* amorphous InGaZnO<sub>4</sub>, O atom (neighbours Ga at 1.81 Å (which has 4 O), In at 2.17 Å (5 O), In at 2.21 Å (6 O); 3.6 Å from the defect) at an O vacancy with one H 4.1 Å away (charge 0; as H on metal; the missing O was bonded to 2 In, 1 Ga and 1 Zn; the metals nearest to the vacant site are In at 1.9 Å, In at 2.1 Å, Zn at 2.2 Å, Ga at 3.3 Å and Ga at 3.4 Å): LAK on r²SCAN geometries (remark: a learned potential made the glass; it may ionize in a larger cell; this form is never the stable one in HSE06) net s spin on the atom (in its PAW sphere) 0.007 electrons, net p spin on the atom (in its PAW sphere) 0.058 electrons